First-principles data

decomposition of adsorbed OCHC(C)CHO to adsorbed CCCHO and adsorbed HCO on the Ir(100) surface / harmonic transition-state theory on r²SCAN+rVV10//rev-vdW-DF2 (remark: the same calculation in rev-vdW-DF2 missed its lab check on barriers) / log10 of the forward rate constant in s⁻¹ (200 °C): 4.2 / log10 of the forward rate constant in s⁻¹ (300 °C): 5.6 / log10 of the forward rate constant in s⁻¹ (400 °C): 6.7 / log10 of the backward rate constant in s⁻¹ (300 °C, per site at unit coverages): 1.8